Simulation summary

[MS-B86bl] Nb2Mo2O9N (space group P1, No. 1), middle impurity pair (remark: doubtful: it includes the strain energy of another functional's geometry): binding energy Eb of the defect pair (negative for attraction) = -0.810 eV